First-principles data

Neutral zinc on the cadmium site in CdZnSSe (R3m, #160) (supercell of 28 atoms) was studied in DFT (PBEsol), where its mean outward relaxation of the nearest neighbours around the defect equals -0.153 Å and its maximum atomic displacement in the host lattice equals 0.164 Å.
Within PBE+D3(BJ), a neutral Se vacancy in Ga2SeS (P-6m2) (32-atom cell) is found to have a mean outward relaxation of the nearest neighbours around the defect of -0.250 Å and a maximum atomic displacement in the host lattice of 0.261 Å.